Computed values

Q: What does LAK on r2SCAN geometries give for an O atom (bonded to 3 In; 2.72 Å from the defect) at an O vacancy holding two H (charge +2; as one H on metal and a hydroxyl; the missing O was bonded to 2 In and 1 Ga; nearest metals Ga at 1.9 Å, In at 2.0 Å, In at 2.3 Å, Ga at 3.3 Å and Zn at 3.6 Å) in amorphous InGaZnO₄ cooled from the melt at 3 K/ps (remark: such values missed their lab check; a learned potential made the glass)?
A: The NQCC C_Q for ¹⁷O is 3.09 MHz.